| formula | symmetry | theory | theoretical E_g [eV] |
|---|---|---|---|
| CsBiMo2O8 | P-3m1 | HSE06@PBE | 4.88 |